Calculated properties

Q: What does GGA-PBEsol give for Si2GeC [P3m1] (remark: doubtful: the cell and its end members may not have kept one structure)?
A: The energy of mixing from SiC and SiGe in the P63mc structure is 458.1 meV/atom.